{"formula": "Ni₂Sc₂Y", "sg": "P4/mbm", "xc": "DFT-r2SCAN", "average Y Bader charge [e]": 0.92, "average Sc Bader charge [e]": 1.39, "average Ni Bader charge [e]": -1.85}
{"formula": "AgLuO₂", "sg": "P6₃/mmc", "xc": "DFT-r2SCAN", "average Ag Bader charge [e]": 0.49, "average Lu Bader charge [e]": 2.19, "average O Bader charge [e]": -1.34}
{"formula": "C₅H₁₁NO", "sg": "Fdd2", "xc": "r²SCAN+rVV10", "average C Bader charge [e]": 0.25, "average H Bader charge [e]": 0.10, "average O Bader charge [e]": -1.21, "average N Bader charge [e]": -1.12}
{"formula": "InFe₂Zr₆", "sg": "Immm", "xc": "DFT-r2SCAN", "average Zr Bader charge [e]": 0.88, "average Fe Bader charge [e]": -1.88, "average In Bader charge [e]": -1.53}
{"formula": "GdMgPd", "sg": "P-62m", "xc": "DFT-r2SCAN", "average Gd Bader charge [e]": 1.38, "average Mg Bader charge [e]": 1.32, "average Pd Bader charge [e]": -2.70}
{"formula": "IrMg₃", "sg": "P6₃cm", "xc": "DFT-r2SCAN", "average Mg Bader charge [e]": 1.49, "average Ir Bader charge [e]": -4.47}
{"formula": "Sn₃Pt₂PdYLa₂", "sg": "Amm2", "xc": "DFT-r2SCAN", "average La Bader charge [e]": 1.51, "average Y Bader charge [e]": 1.75, "average Pd Bader charge [e]": -1.01, "average Pt Bader charge [e]": -1.66, "average Sn Bader charge [e]": -0.15}
{"formula": "Pd₃Y₂Ge₅", "sg": "Ibam", "xc": "DFT-r2SCAN", "average Y Bader charge [e]": 1.74, "average Pd Bader charge [e]": -0.82, "average Ge Bader charge [e]": -0.21}
{"formula": "lithium titanium phosphate", "sg": "R-3c", "xc": "DFT-r2SCAN", "average Li Bader charge [e]": 0.93, "average Ti Bader charge [e]": 2.47, "average P Bader charge [e]": 3.91, "average O Bader charge [e]": -1.47}
{"formula": "FeSbP₄O₁₄", "sg": "Pna2₁", "xc": "r²SCAN+U", "average Fe Bader charge [e]": 2.13, "average Sb Bader charge [e]": 3.29, "average P Bader charge [e]": 3.91, "average O Bader charge [e]": -1.50}
{"formula": "AlRh₈", "sg": "I4/mmm", "xc": "DFT-r2SCAN", "average Rh Bader charge [e]": -0.26, "average Al Bader charge [e]": 2.05}
{"formula": "YRb₃Sb₂Se₆", "sg": "C2/m", "xc": "r²SCAN+rVV10", "average Rb Bader charge [e]": 0.78, "average Y Bader charge [e]": 1.96, "average Sb Bader charge [e]": 1.09, "average Se Bader charge [e]": -1.08}